Formula	Case	Method	Remark	Isotropic hyperfine interaction with the oxygen-17 nucleus [MHz]	Axial component of the ¹⁷O hyperfine tensor, (A∥ − A<sub>iso</sub>)/2 [MHz]	Quadrupolar coupling constant χ of oxygen-17 [MHz]	Electric field gradient asymmetry parameter	Spin-up minus spin-down electron count in the atom's Voronoi cell [electrons]	N<sub>s</sub>↑ − N<sub>s</sub>↓ in the atom's PAW sphere [electrons]
low quartz (SiO<sub>2</sub>)	Si<sub>i</sub> defect, charge +1, spin 1/2, about C1 symmetry, nucleus: O with 2 Si at 1.60 to 1.64 Å, 2.78 Å from the atom with the most spin	HSE06	the state is in doubt	-34.7	-7.41	-5.34	0.08	0.066	0.004